## CdSn3Te4 [P4/mmm]
PET-OMat-S (machine-learned potential) results
shear modulus (VRH average): 20.40 GPa
Hill Young's modulus EH: 52.36 GPa
second-order elastic constant C11: 64.44 GPa
second-order elastic constant C12: 38.87 GPa
second-order elastic constant C13: 16.31 GPa
second-order elastic constant C33: 91.15 GPa

## SrLiIn4Pd2 [Immm]
PBEsol results
V/N: 21.6 A^3/atom

## Mg3BN3 [P4/mmm], under uniaxial strain of -2.4% in the [110] direction
HSE06 results
theoretical bandgap: 1.34 eV

## LuScAs2O8 [I-4m2]
HSE06 results
theoretical min. direct gap: 5.954 eV

## ordered Sr0.5Ca0.5Br [R-3m]
RPA@r2SCAN results
enthalpy of formation: -1.64 eV/atom

## PtSeTe [P-3m1], under uniaxial strain of -2.25% in the [1-100] direction
rVV10 results
min. optical phonon freq. at Γ (imag. as negative): 32.75 cm^-1

## pyrite-type SnO2 [Pa-3], -0.5% uniaxial strain along [111]
HSE06 results
a: 5.083 Å
density: 7.623 g/cm^3
average nearest-neighbor distance: 2.073 Å
smallest first-neighbour distance of tin: 2.070 Å
maximum distance from Sn to its first-shell neighbors: 2.080 Å
average strain perpendicular to the loading direction: 0.139 %
observed: unstrained SnO2 (cassiterite, tetragonal, P42/mnm): density = 6.992 g/cm³ (X-ray)

## Y4HfZrP6 [Cmmm]
rSCAN results
remark: doubtful: it includes the strain energy of another functional's geometry
energy relative to the composition-weighted average of Y2ZrP3 and Y2HfP3 in their I4/mmm forms: -0.123 meV atom⁻¹

## MgAg2SnTe4 [I-4], under uniaxial strain of +2.4% in the [100] direction
r2SCAN results
remark: without LO-TO splitting
top zone-centre optical mode: 248 cm^-1

## CaCu2Zn3 [P6/mmm]
vdW-DF2 results
V/N: 17.9 A^3/atom

## CsAsS2 [Cm]
PBEsol results
mean distance d_avg of the 6 nearest atoms from the As site: 2.606 Å

## Sr2AuO4 [I4/mmm]
HSE06 results
B0: 122 GPa